Computed values

Co3PdGeSi3 (R3) / DFT (PBEsol) / density of states within about 0.4 eV of the Fermi level 0.373 states/eV per atom
hexagonal AlCNbW (P$\bar{6}$m2), neutral aluminum vacancy defect (next to 6 Al and 6 Nb), supercell of 32 atoms / DFT-LDA / density of states within about 0.4 eV of the Fermi level 0.482 states/eV per atom
tetragonal cobalt distannide (I4/mcm), neutral tin self-interstitial, supercell of 24 atoms / DFT (PBE) / density of states within about 0.4 eV of the Fermi level 0.510 states/eV per atom / spin polarisation near the Fermi level -5.88 % / net spin moment of the cell 2.244 μB / largest spin moment on one atom 0.981 μB
orthorhombic HfNTi (Cmmm) / r2SCAN meta-GGA / density of states within about 0.4 eV of the Fermi level 0.427 states/eV per atom
tetragonal Ag$_9$AuIn$_2$ (P4/mmm), neutral indium-on-silver antisite defect (site 2 of 4), supercell of 24 atoms / DFT (PBEsol) (remark: doubtful) / density of states within about 0.4 eV of the Fermi level 0.284 states/eV per atom
monoclinic Se$_6$TaY (Pm) / r2SCAN meta-GGA / density of states within about 0.4 eV of the Fermi level 0.244 states/eV per atom
PtNiGeSi (Pm), neutral Ge vacancy (8-fold site), 32-atom cell / DFT (PBE) / density of states within about 0.4 eV of the Fermi level 0.318 states/eV per atom
Fe2HfO4 (Fd-3m) / DFT (PBEsol) / density of states within about 0.4 eV of the Fermi level 0.534 states/eV per atom / spin polarisation near the Fermi level -99.91 % / largest spin moment on one atom 3.567 μB
trigonal C$_5$GeSn$_6$ (P3m1) / DFT (PBEsol) / density of states within about 0.4 eV of the Fermi level 0.159 states/eV per atom
cubic Ag$_3$Al (Pm$\bar{3}$m), neutral silver vacancy defect, supercell of 32 atoms / DFT (PBE) / density of states within about 0.4 eV of the Fermi level 0.333 states/eV per atom
rock-salt aluminium antimonide (Fm$\bar{3}$m) / r2SCAN+D4 (remark: doubtful) / density of states within about 0.4 eV of the Fermi level 0.462 states/eV per atom
Ta3W4 (R3), neutral W vacancy (site 2 of 2), 35-atom cell / DFT (PBE) / density of states within about 0.4 eV of the Fermi level 0.697 states/eV per atom